The etch step (*N)3Si(NH2) + HF(g) → (*N)3SiF + NH3(g) (HF replacing NH2) on a-Si3N4 surface model with 4.3 NH2 sites and 4.3 NH sites per nm² (surface Si with pre-reaction bonds to N of 1.72, 1.75, 1.77 and 1.77 Å, of which the 1.72 Å one breaks, lateral cell area 1.16 nm²) was studied in r2SCAN+rVV10 (remark: not checked against measurements; its edge-sharing tetrahedra may be unusually reactive; one patch of a glass that a learned potential made; one site of one small amorphous model; the surface is metastable, as it has a lower form), where its reaction energy from separated reactants to separated products equals -1.06 eV, its ΔE_rxn from isolated reactants to adsorbed products (before desorption) equals -1.45 eV and its desorption energy E_des of the volatile product equals 0.39 eV.